{"formula": "wurtzite AlN with In on 8.33% of the cation sites", "case": "(0001) film at +3% biaxial strain, one quasi-random Al44In4N48 cell, uniform polarization reversal through the layered hexagonal structure", "xc": "r2SCAN+rVV10", "average anion displacement relative to the cations [Å]": 1.088, "anion effective charge Z_eff averaged over its displacement [e]": -3.05}
{"formula": "polar orthorhombic (Pca21) ZrO2 with Sc on 3.12% of the cation sites and Nb on 3.12% of the cation sites", "case": "stress-free, one quasi-random Zr30ScNbO64 cell, uniform polarization reversal with the polar and spacer layers swapping roles", "xc": "r2SCAN+rVV10", "average anion displacement relative to the cations [Å]": 0.573, "anion effective charge Z_eff averaged over its displacement [e]": -1.97}
{"formula": "polar orthorhombic (Pca21) Hf0.5Zr0.5O2 with La on 3.12% of the cation sites and Ta on 3.12% of the cation sites", "case": "stress-free, one quasi-random Hf15Zr15LaTaO64 cell, uniform polarization reversal with the polar and spacer layers swapping roles", "xc": "r2SCAN+rVV10", "average anion displacement relative to the cations [Å]": 0.568, "anion effective charge Z_eff averaged over its displacement [e]": -1.96}
{"formula": "polar orthorhombic (Pca21) Hf0.5Zr0.5O2 with Ce on 6.25% of the cation sites", "case": "(001) film at +1% biaxial strain, one quasi-random Hf15Zr15Ce2O64 cell, uniform polarization reversal through the tetragonal structure", "xc": "r2SCAN+rVV10", "remark": "the tetragonal structure is no minimum here, so the path may pass by others", "average anion displacement relative to the cations [Å]": 0.539, "anion effective charge Z_eff averaged over its displacement [e]": -1.91}
{"formula": "polar orthorhombic (Pca21) ZrO2 with Y on 12.5% of the cation sites and Ta on 12.5% of the cation sites", "case": "stress-free, one quasi-random Zr24Y4Ta4O64 cell, uniform polarization reversal with the polar and spacer layers swapping roles", "xc": "r2SCAN+rVV10", "average anion displacement relative to the cations [Å]": 0.566, "anion effective charge Z_eff averaged over its displacement [e]": -1.97}
{"formula": "Ca-doped polar orthorhombic ZrO2 (Pca2₁) with Ca on 3.12% of cation sites and charge-compensating vacancies on 1.56% of O sites", "case": "(111) film at -1% biaxial strain, one quasi-random Zr31CaO63 cell, uniform polarization reversal with oxygen crossing the cation planes, through Pbcm", "xc": "r2SCAN+rVV10", "average anion displacement relative to the cations [Å]": 0.687, "anion effective charge Z_eff averaged over its displacement [e]": -2.00}
{"formula": "polar orthorhombic (Pca21) Hf0.5Zr0.5O2 with Al on 3.12% of the cation sites and F on 1.56% of the anion sites", "case": "stress-free, one quasi-random Zr16Hf15AlO63F cell, uniform polarization reversal through the tetragonal structure", "xc": "r2SCAN+rVV10", "average anion displacement relative to the cations [Å]": 0.542, "anion effective charge Z_eff averaged over its displacement [e]": -1.92}
{"formula": "ZrO2 (Pca2₁) doped with Ce at 6.25% of the cation sublattice", "case": "(111) film at 0% biaxial strain, one quasi-random Zr30Ce2O64 cell, uniform polarization reversal with oxygen crossing the cation planes, through Pbcm", "xc": "r2SCAN+rVV10", "average anion displacement relative to the cations [Å]": 0.721, "anion effective charge Z_eff averaged over its displacement [e]": -2.03}